Simulation summary

Compound  Case  Functional  Remark  Result
Si(111), with one Cl on each top Si atom  etch step (*Si)3SiCl + Cl2(g) → (*Si)2SiCl2 + *SiCl (Cl2 breaking the Si-Si back bond), 1.15 nm² cell  HSE06-D3(BJ)//r2SCAN+rVV10  not checked against measurements  adsorption energy before reaction (negative if bound) -0.18 eV
α-quartz SiO2(0001) with 9.7 geminal silanols per nm²  etch step (*O)2Si(OH)2 + HI(g) → (*O)2SiI(OH) + H2O(g) (HI replacing OH), 1.44 nm² cell  ωB97M-V//r2SCAN+rVV10 with a CCSD(T) cluster correction  not checked against measurements  adsorption energy before reaction (negative if bound) -0.24 eV; reaction energy (from the separated reactants to the separated products) 0.78 eV; reaction energy (from the separated reactants to the adsorbed products, before desorption) 0.34 eV; desorption energy of the gaseous product 0.44 eV